First-principles data

According to HSE06, O incorporated on the N sublattice (ON) in wurtzite aluminum nitride (charge 0, spin 1/2, about Cs symmetry, nucleus: Al with 1 O at 1.85 Å and 3 N at 1.86 to 1.89 Å, 3.21 Å from the atom with the most spin) (remark: this charge is never the stable one; the isotropic part lacks core polarization) has a principal ²⁷Al hyperfine value (smallest in size) of 22.3 MHz, a principal ²⁷Al hyperfine value (middle in size) of 22.9 MHz and a principal ²⁷Al hyperfine value (largest in size) of 27.7 MHz.

At the r2SCAN+rVV10 level, a free-standing (-111) slab of monoclinic (P21/c) ZrO2 with 5 cation layers (with 4 × (O replaced by NH) on each face per 44 Å² cell) (remark: not checked against measurements) shows a surface energy (mean of both faces, relative to the crystal and free NH3 and H2O at 0 K) of 3.03 J/m2, an energy relative to the bulk monoclinic (P21/c) phase and free NH3 and H2O at 0 K of 838.1 meV per cation and an energy change from the bare film (per O replaced by NH, taking up NH3 and giving off H2O, negative if favorable) of 1.152 eV.

At the transition-state theory on r2SCAN-D4//PBE0-D3(BJ) level, the gas-phase reaction BiH2(nPr) → BiH + C3H8 (remark: not checked against measurements; the products need a change of spin) shows a log10 of the high-pressure rate constant in s⁻¹ (200 °C) of -2.2, a log10 of the high-pressure rate constant in s⁻¹ (300 °C) of 0.5 and a log10 of the high-pressure rate constant in s⁻¹ (400 °C) of 2.5.

At the B2GP-PLYP-D3(BJ)//ωB97X-D3(BJ) level, the gas-phase dissociative electron attachment e⁻ + Hf(NMe2)3(OH) → Hf(NMe2)2(OH)⁻ + NMe2 (remark: not checked against measurements) shows a thermochemical threshold energy at 0 K of 3.87 eV.

According to PBEsol on HSE06 geometries, C on O's site in wurtzite ZnO (P63mc) (charge +1, spin 3/2, about C3v symmetry, nucleus: Zn with 3 O at 1.93 Å and 1 C at 2.17 Å, 2.17 Å from the atom with the most spin) (remark: this charge is never the stable one; the isotropic part lacks core polarization) has an isotropic ⁶⁷Zn hyperfine coupling a of 0.37 MHz and an axial ⁶⁷Zn hyperfine coupling b (A∥ = a + 2b) of 4.34 MHz.

At the transition-state theory on rev-vdW-DF2//r2SCAN+rVV10 level, the reaction Ru(PhEt)(Et-chd) → Ru(PhEt)* + Et-chd* (Ru(PhEt)(Et-chd) = (1-ethyl-1,4-cyclohexadiene)(ethylbenzene)ruthenium) at a full inhibitor layer of bis(dimethylamino)dimethylsilane (bound by SiMe2(NMe2)2 → SiC6H17N2* + ½ H2; 1.9 per nm²), less one molecule per cell, on bare Ru(0001) (1.57 nm² cell, gas at 10 Pa) (remark: not checked against measurements; with estimated vibrations) shows a Arrhenius activation energy of the reaction from the adsorbed state (250 °C) of 0.88 eV, a log10 of the rate constant of the reaction from the adsorbed state in s⁻¹ (250 °C) of 4.6 and a log10 of the forward rate per site in s⁻¹, ignoring the reverse reaction (250 °C) of 3.6.

At the r2SCAN with a full core hole level, an O atom (neighbours Zn at 2.00 Å (which has 4 O), In at 2.15 Å (6 O), In at 2.16 Å (6 O), In at 2.20 Å (6 O)) in non-crystalline InGaZnO4 (defect-free, quenched sample 2, 1 eV broadening, energy scale calibrated to ZnO's measured peak) (remark: such values missed their lab check; a learned potential made the glass) shows an onset of the O K-edge absorption (where the cross-section reaches 0.25 Mb) of 531.91 eV, a centroid of the O K-edge absorption (over 528 to 548 eV) of 538.45 eV, a peak energy of the O K-edge absorption (1st of 3 peaks) of 533.9 eV, a peak energy of the O K-edge absorption (2nd of 3 peaks) of 537.7 eV and a peak energy of the O K-edge absorption (3rd of 3 peaks) of 539.9 eV.

According to LAK + Landauer transport, Mo substituting for Cu at the (101)[010] symmetric tilt grain boundary in θ-CuAl2 (4.34 solute atoms per nm²) (remark: the same calculation in r2SCAN missed its lab check on pure metals' clean boundaries; a lower structure of the clean boundary exists; the solute changed the boundary's structure; may not be converged) has a specific resistance added to the clean boundary's of 2.04 fΩ m², a specific resistance of 2.72 fΩ m², a mean electron reflection probability of 72.2 % and a Landauer conductance per area of 0.2657 ×10¹⁵ S/m².

At the B2GP-PLYP-D3(BJ)//ωB97X-D3(BJ) level, the gas-phase dissociative ionization e⁻ + B(allyl)Cl2 → B(allyl)Cl + Cl⁺ + 2 e⁻ (remark: not checked against measurements) shows a thermochemical threshold energy at 0 K of 17.46 eV.

According to PBEsol ΔSCF on r2SCAN+rVV10 geometries, a C atom (bonded to 3 H and N; one of 2 alike) of intact adsorbed HNMe2 on dried a-SiO2 with strained, exposed Si atoms and 1.4 free OH groups per nm² (coverage 0.69 per nm²) (remark: not checked against measurements; one small patch, and a learned potential made the glass; the surface is metastable, as it has a lower form) has a core-level C 1s binding-energy shift (relative to C bonded to 3 H and N in gaseous HNMe2) of 1.06 eV.

According to scalar-relativistic r2SCAN, a pair of neutral Y and Bi atoms in vacuum (lowest electronic state found, the interaction energy over the bare nuclei's repulsion) (remark: not checked against measurements) has a screening function (0.35 Å apart) of 0.0818, a screening function (0.4 Å apart) of 0.0645, a screening function (0.45 Å apart) of 0.0509, a screening function (0.5 Å apart) of 0.0405, a screening function (0.6 Å apart) of 0.0269 and a screening function (0.7 Å apart) of 0.0186.

According to a collision-limit estimate on CCSD(T)//PBE0-D3(BJ), the gas-phase reaction SiH3(NsBu2) → SiH3 + NsBu2 (remark: not checked against measurements) has a log10 of an upper bound on the high-pressure rate constant in s⁻¹ (200 °C) of -21.0, a log10 of an upper bound on the high-pressure rate constant in s⁻¹ (300 °C) of -14.0 and a log10 of an upper bound on the high-pressure rate constant in s⁻¹ (400 °C) of -9.1.

According to transition-state theory on r2SCAN+rVV10, the reaction [C6H5N]H* + HfCl4 → [C6H5N]HfCl3* + HCl at a full inhibitor layer of aniline (bound by aniline + OH* → C6H6N* + H2O; 3.6 per nm²) on native oxide of Co metal (wurtzite CoO(0001) model, 5.7 bridging OH groups per nm²) (1.40 nm² cell, gas at 10 Pa) (remark: not checked against measurements; from a constrained structure, not a true saddle; the products lie above the transition state; with estimated vibrations) has a log10 of the prefactor of the reaction from the adsorbed state in s⁻¹ (250 °C) of 13.1 and a log10 of the rate constant of the reaction from the adsorbed state in s⁻¹ (250 °C) of -20.8.

According to r2SCAN+rVV10, the etch step *PtCl3 + *Cl → PtCl4(g) (the Pt is an adatom, and takes Cl from the terrace) on Pt(111) bearing 3.7 terrace Cl per nm² (1.07 nm² cell) (remark: not checked against measurements; a higher saddle may lie on the way; its electronic state is in doubt; the open-shell product is less sure) has an overall barrier (largest rise from any state to a later one, desorption included) of 4.69 eV.

At the r2SCAN+rVV10//rev-vdW-DF2 level, COH* → OH* + C* on Si/Ti-terminated Ti5Si3(0001) (remark: the same calculation in rev-vdW-DF2 missed its lab check; run without spin, with rev-vdW-DF2's change with spin added; the program warned about an electronic state) shows an activation barrier from the adsorbed reactant of 0.50 eV.

At the optB88-vdW//rev-vdW-DF2 level, the reaction Ni(cyclo[CCHCHCHCH])(Cp)* → Ni(Cp)* + cyclo[CCHCHCHCH]* on Ni/Si-terminated NiSi(111) (remark: this method puts whole depositions too far uphill) shows a reaction energy (each species adsorbed separately) of -0.42 eV.